Calculated properties

At the a learned potential level, Li2Mg2W2O9 (lithium magnesium tungsten oxide) [P3c1] (pair: Li Mg) shows an energy cost of the most favorable two-atom site exchange from a machine learning interatomic potential, in cells relaxed by that potential and not by DFT of -0.25 eV and a lowest alternative site-ordering energy with the crystal as zero, by MLIP on cells optimised with the MLIP and not DFT (smallest cells, or any cell when clearly below zero) of -7 meV/atom.
According to a learned potential, CdGa7Al7PbAs16 [C2] (pair: Cd Ga) has an energy cost of the most favorable two-atom site exchange from a machine learning interatomic potential, in cells relaxed by that potential and not by DFT of -0.09 eV and a lowest alternative site-ordering energy with the crystal as zero, by MLIP on cells optimised with the MLIP and not DFT (smallest cells, or any cell when clearly below zero) of -2 meV/atom.
According to a learned potential, Ba6Mg19In4 intermetallic [F-43m] (pair: In Mg) has an energy cost of the most favorable two-atom site exchange from a machine learning interatomic potential, in cells relaxed by that potential and not by DFT of -0.35 eV and a lowest alternative site-ordering energy with the crystal as zero, by MLIP on cells optimised with the MLIP and not DFT (smallest cells, or any cell when clearly below zero) of -14 meV/atom.
At the a learned potential level, WBSe3 [P-3m1] (pair: B W) shows an energy cost of the most favorable two-atom site exchange from a machine learning interatomic potential, in cells relaxed by that potential and not by DFT of 9.42 eV.
According to a learned potential, CsYTe4 (cesium yttrium telluride) [P4/nbm] (pair: Cs Y) has an energy cost of the most favorable two-atom site exchange from a machine learning interatomic potential, in cells relaxed by that potential and not by DFT of 4.54 eV and a lowest alternative site-ordering energy with the crystal as zero, by MLIP on cells optimised with the MLIP and not DFT (smallest cells, or any cell when clearly below zero) of 47 meV/atom.
At the a learned potential level, Al5C3N [P63/mmc] (pair: C N) shows an energy cost of the most favorable two-atom site exchange from a machine learning interatomic potential, in cells relaxed by that potential and not by DFT of 0.02 eV and a lowest alternative site-ordering energy with the crystal as zero, by MLIP on cells optimised with the MLIP and not DFT (smallest cells, or any cell when clearly below zero) of 8 meV/atom.
At the a learned potential level, LiNbO3-type zinc metatitanate [R3c] (pair: Ti Zn) shows an energy cost of the most favorable two-atom site exchange from a machine learning interatomic potential, in cells relaxed by that potential and not by DFT of 0.48 eV and a lowest alternative site-ordering energy with the crystal as zero, by MLIP on cells optimised with the MLIP and not DFT (smallest cells, or any cell when clearly below zero) of -25 meV/atom.
At the a learned potential level, Ti4MoN5 (titanium molybdenum nitride) [I4/m] (pair: Mo Ti) shows an energy cost of the most favorable two-atom site exchange from a machine learning interatomic potential, in cells relaxed by that potential and not by DFT of -0.29 eV and a lowest alternative site-ordering energy with the crystal as zero, by MLIP on cells optimised with the MLIP and not DFT (smallest cells, or any cell when clearly below zero) of -11 meV/atom.
According to a learned potential, ZrMn6AlSn5 intermetallic [P-6m2] (pair: Mn Sn) has an energy cost of the most favorable two-atom site exchange from a machine learning interatomic potential, in cells relaxed by that potential and not by DFT of 2.00 eV and a lowest alternative site-ordering energy with the crystal as zero, by MLIP on cells optimised with the MLIP and not DFT (smallest cells, or any cell when clearly below zero) of 139 meV/atom.
At the a learned potential level, CeMgZr3N6 (cerium magnesium zirconium nitride) [Cmc21] (pair: Mg Zr) shows an energy cost of the most favorable two-atom site exchange from a machine learning interatomic potential, in cells relaxed by that potential and not by DFT of 0.13 eV and a lowest alternative site-ordering energy with the crystal as zero, by MLIP on cells optimised with the MLIP and not DFT (smallest cells, or any cell when clearly below zero) of 7 meV/atom.
At the a learned potential level, BaMg16Zn15Te32 (barium magnesium zinc telluride) [F222] (pair: Mg Zn) shows an energy cost of the most favorable two-atom site exchange from a machine learning interatomic potential, in cells relaxed by that potential and not by DFT of -0.08 eV and a lowest alternative site-ordering energy with the crystal as zero, by MLIP on cells optimised with the MLIP and not DFT (smallest cells, or any cell when clearly below zero) of -3 meV/atom.
At the a learned potential level, Fe3NiAl4 intermetallic [P4/mmm] (pair: Fe Ni) shows an energy cost of the most favorable two-atom site exchange from a machine learning interatomic potential, in cells relaxed by that potential and not by DFT of -0.14 eV and a lowest alternative site-ordering energy with the crystal as zero, by MLIP on cells optimised with the MLIP and not DFT (smallest cells, or any cell when clearly below zero) of -12 meV/atom.